UAl2O6 (C2/m)
functional: DFT (r2SCAN)
EFG Vzz (Al): -2.22 ×10²¹ V/m²
quadrupole asymmetry parameter for aluminum: 0.51
Al NQCC (absolute value): 7.86 MHz
highest pure quadrupole resonance frequency of aluminum: 2.25 MHz
EFG Vzz (U): -57.7 ×10²¹ V/m²
quadrupole asymmetry parameter for uranium: 0.89

Sn2CrF6 (C2/c)
functional: r²SCAN+U+rVV10
EFG Vzz (Cr): 8.07 ×10²¹ V/m²
quadrupole asymmetry parameter for chromium: 0.21
Cr NQCC (absolute value): 29.3 MHz
highest pure quadrupole resonance frequency of chromium: 14.7 MHz
EFG Vzz (Sn): -21.2 ×10²¹ V/m²
quadrupole asymmetry parameter for tin: 0.31